Computed values

[PET-OMAD-S+D3(BJ) (machine-learned potential)] Ba₂AlTaO₆ (Fm3̄m, no. 225): softest optical mode frequency at q = 0 (negative if unstable) = 137.2 cm⁻¹, orientation-averaged phonon thermal conductivity at room temperature = 9.495 W m-1 K-1, orientation-averaged phonon thermal conductivity at room temperature for isotopically pure material = 9.542 W m-1 K-1
[PET-OMAD-S+D3(BJ) (machine-learned potential)] Cu₂CdSnSe₃Te (Cm, no. 8), -1.5% (010) biaxial strain, out-of-plane dimension fixed: softest optical mode frequency at q = 0 (negative if unstable) = 30.75 cm⁻¹
[r²SCAN+D3(BJ)] ordered In₀.₅Ga₀.₅Te (P3m1, no. 156), under biaxial strain of +2.4% in the (0001) plane: softest optical mode frequency at q = 0 (negative if unstable) = 17.10 cm⁻¹
[hybrid DFT (HSE06)] Sn₂SiC (P3m1, no. 156), -1% strain applied along the [0001] axis: softest optical mode frequency at q = 0 (negative if unstable) = 57.56 cm⁻¹
[SevenNet-l3i5 (machine-learned potential)] Sn₂PbSi (P6̄m2, no. 187) (remark: doubtful: it relaxed to a cell whose proportions differ from the given one's by over 8%): softest optical mode frequency at q = 0 (negative if unstable) = 17.98 cm⁻¹
[hybrid DFT (HSE06)] Co₂NiAl (P4/mmm, no. 123), -1% strain applied along the [110] axis: softest optical mode frequency at q = 0 (negative if unstable) = 174.7 cm⁻¹
[HISS] B₄N₂PAs (P3m1, no. 156), under 6 GPa pressure: softest optical mode frequency at q = 0 (negative if unstable) = 144.9 cm⁻¹
[HSE06+D3] As₂Se₃ (P3̄m1, no. 164), under biaxial strain of +1.6% in the (0001) plane: softest optical mode frequency at q = 0 (negative if unstable) = -50.06 cm⁻¹
[DFT (PBEsol)] AgTaNb₂W₄ (C2/m, no. 12): softest optical mode frequency at q = 0 (negative if unstable) = 81.01 cm⁻¹, dimensionless electron–phonon coupling λel-ph = 0.563, electronic mean free path at room temperature = 4.813 nm
[DFT (PBEsol)] Ta₄CSb₂P (P3̄m1, no. 164): softest optical mode frequency at q = 0 (negative if unstable) = 58.05 cm⁻¹
[hybrid DFT (HSE06)] Ni₂Ge (P6₃/mmc, no. 194), under biaxial strain of -1% in the (112̄0) plane: softest optical mode frequency at q = 0 (negative if unstable) = 96.19 cm⁻¹
[MACE-MPA-0 (machine-learned potential)] HgBiOSe (C2, no. 5) (remark: doubtful): softest optical mode frequency at q = 0 (negative if unstable) = 12.33 cm⁻¹
[DFT (LDA)] AgBiOSe (P4/nmm, no. 129), under biaxial strain of +1.5% in the (110) plane: softest optical mode frequency at q = 0 (negative if unstable) = 27.64 cm⁻¹
[PET-OMAD-S (machine-learned potential)] MoN (P6₃/mmc, no. 194): softest optical mode frequency at q = 0 (negative if unstable) = 116.8 cm⁻¹
[DFT (r2SCAN)] SnGe₅ (Imm2, no. 44), under biaxial strain of +3% in the (010) plane: softest optical mode frequency at q = 0 (negative if unstable) = 68.29 cm⁻¹
[DFT (PBEsol)] monoclinic Ag₂CO₃: softest optical mode frequency at q = 0 (negative if unstable) = 17.31 cm⁻¹
[SevenNet-l3i5 (machine-learned potential)] Cu₃Nb₂O₈ (P1̄, no. 2) (remark: not the ground state): softest optical mode frequency at q = 0 (negative if unstable) = 88.85 cm⁻¹
[DFT (PBEsol)] ordered PbS₀.₈Te₀.₂ (R3̄m, no. 166), under biaxial strain of -1% in the (112̄0) plane: softest optical mode frequency at q = 0 (negative if unstable) = 31.09 cm⁻¹
[DFT (r2SCAN)] Sn₂AsS (R3̄m, no. 166), -3.6% strain applied along the [112̄0] axis: softest optical mode frequency at q = 0 (negative if unstable) = -50.96 cm⁻¹
[DFT (r2SCAN)] RbIrTe₂ (P3̄m1, no. 164): softest optical mode frequency at q = 0 (negative if unstable) = 63.44 cm⁻¹, orientation-averaged phonon thermal conductivity at room temperature = 5.675 W m-1 K-1, κph(300 K) perpendicular to the c axis = 7.725 W m-1 K-1, lattice thermal conductivity in the c direction at room temperature = 1.574 W m-1 K-1, orientation-averaged phonon thermal conductivity at room temperature for isotopically pure material = 5.780 W m-1 K-1
[Tersoff (force field)] Si7C (Amm2), +2.25% shear strain between [100] and [001]: softest optical mode frequency at q = 0 (negative if unstable) = 180.7 cm⁻¹
[DFT (r2SCAN)] RbHgBiBr₃Cl₃ (P1, no. 1): softest optical mode frequency at q = 0 (negative if unstable) = 21.07 cm⁻¹, average high-frequency dielectric constant = 3.232, directionally averaged long-wavelength refractive index = 1.798
[DFT (PBEsol)] rhombohedral perovskite KNbO₃: softest optical mode frequency at q = 0 (negative if unstable) = 179.4 cm⁻¹, orientation-averaged phonon thermal conductivity at room temperature = 8.878 W m-1 K-1, κph(300 K) perpendicular to the c axis = 9.223 W m-1 K-1, lattice thermal conductivity in the c direction at room temperature = 8.186 W m-1 K-1, orientation-averaged phonon thermal conductivity at room temperature for isotopically pure material = 8.934 W m-1 K-1; vs lab value: KNbO3 (orthorhombic, Amm2): thermal conductivity 4 W/(m K)
[rVV10] 2H-SnS₂ (P3̄m1, no. 164), +1.6% (101̄0) biaxial strain, out-of-plane dimension fixed: softest optical mode frequency at q = 0 (negative if unstable) = 172.7 cm⁻¹